compound; space group; system; method; result; measured
Ti2AlO5; Cmcm; -; DFT (r2SCAN); electronic density of states near the Fermi level (within about 0.4 eV) 0.402 states/eV per atom; -
Lu4Rh7Ge6; No. 229; neutral lutetium interstitial, 34 atoms per supercell, pure elements as reference; DFT-PBEsol; formation energy 4.15 eV; -
Co5Ga6; Immm; (001) surface, 6.0 Å film; SOGGA; electronic density of states near the Fermi level (within about 0.2 eV) 0.747 states/eV per atom; -
V2Mn3CoSi2; R3m; neutral V vacancy (next to 1 Co and 7 Mn), 32-atom cell, from the pure elements; DFT-PBEsol; formation energy 3.37 eV; -
In5PAsSb3; No. 44; (010) facet, 8.9 Å thick; DFT-PBEsol; EA 4.07 eV; -
TlIn4I5; No. 166; neutral antisite indium on the iodine sublattice (site 1 of 3), 30 atoms per supercell, pure elements as reference; PET-OMat-S (machine-learned potential); formation energy 2.74 eV; -
Hf2SSe3; -; two-dimensional crystal; DFT (r2SCAN); "unit-cell edge length a 3.745 Å; b-axis length 12.95 Å; z_max − z_min of the atomic positions 3.217 Å"; -
Cr3Se4; No. 2; -; hybrid DFT (HSE06); "electronic density of states near the Fermi level (within about 0.4 eV) 0.015 states/eV per atom; highest spin moment of any atom 3.452 μB"; Cr3Se4 (C2/m): ordered moment = 4 μB (for Cr, 4.2 K, Cr I site)
Li3H3N2; No. 6; neutral nitrogen interstitial, 32 atoms per supercell; DFT (LDA); "computed widest band gap in the vicinity of the Fermi level 0.509 eV; computed electronic gap between occupied and empty levels 0.509 eV"; -
CaMnRuGe2; No. 119; (100) facet, 4.0 Å thick; DFT (r2SCAN); total magnetic moment per atom 0.77 Bohr magnetons per atom; -
B-vanadium pentoxide; No. 15; zirconium substitutional on vanadium, 1 out of 8; hybrid DFT (HSE06); "computed widest band gap in the vicinity of the Fermi level 2.940 eV; computed electronic gap between occupied and empty levels 0.000 eV"; undoped V2O5 (Pmmn): band gap = 2.2 eV (indirect)
Ag2ZnF5; Cmcm; (001) surface, 15.9 Å film; r2SCAN+D3(BJ); electronic density of states near the Fermi level (within about 0.2 eV) 0.554 states/eV per atom; -